We ran SOGGA11-X on Br8Pd4SeTe3 (Cm, No. 8) (keeping the Pd4Te3SeI8 lattice) and found that its theoretical E_gap is 2.67 eV.
We ran r²SCAN-L on Ga2Ir3Zr (P4/mmm, No. 123) (at p = 5 GPa) and found that its theoretical E_gap is 0.00 eV.
When CdHgMgS3 (C2221, No. 20) is calculated with HSE06, the ρ is 4.862 g/cm³, the mean nearest-neighbour distance is 2.486 Å, the unit cell dimension a is 5.829 Å, the unit-cell edge length b is 17.41 Å and the length of lattice vector c is 5.837 Å.
When Fe2MnNi2Pt (P4mm, No. 99) ((001) plane strained biaxially by +1%) is calculated with PBEsol+DMFT, the maximum long-time d-shell magnetic moment in the paramagnetic phase is 3.449 Bohr magnetons and the largest instantaneous d-electron local moment is 3.628 Bohr magnetons.
We ran LDA on C7H10O5 (P1, No. 1) (remark: doubtful: it includes the strain energy of another functional's geometry) and found that its heat of formation is -0.64 eV per atom.
We ran MVS on C18H10Cl2N2 (P21/c, No. 14) and found that its harmonic mean of the directional hole effective masses is 3.487 m_0.
When MoPt3 (Pm-3m, No. 221) ((001) plane strained biaxially by +1.5%) is calculated with GGA-PBEsol, the total magnetic moment per atom is 0.43 μ_B/atom.
When NbS4Ta (P-3m1, No. 164) ((0001) plane strained biaxially by -1%) is calculated with HSE12s, the theoretical E_gap is 0.00 eV.
We ran r²SCAN on GeSiTi (Amm2, No. 38) ((010) biaxial strain, ε∥ = +1.5%, ε⊥ = 0) and found that its mean nearest-neighbour distance is 2.565 Å, its distance from germanium to the closest atom in its first coordination shell is 2.476 Å and its distance from Ge to its farthest first-shell neighbor is 3.308 Å.
We ran HSE06 on HgS4Zn3 (P-43m, No. 215) (P-42m site ordering) and found that its unit cell dimension a is 5.548 Å, its ρ is 5.104 g/cm³ and its mean nearest-neighbour distance is 2.384 Å.
We ran r²SCAN on AlLaO5Ti (C2/c, No. 15) ((001) plane strained biaxially by +1.5%) and found that its mean atomic volume is 12.8 Å³ per atom.
We ran DD-PBE0 on Cs3F6Sc (Fm-3m, No. 225) (keeping the Rb3ScF6 lattice) and found that its absorption edge at α = 10 μm⁻¹ is 11.67 eV, its reflectance at 589 nm is 3.656 %, its index of refraction at 589 nm is 1.473, its k (589 nm) is 0.000, its index of refraction at 193 nm is 1.535 and its k (193 nm) is 0.000.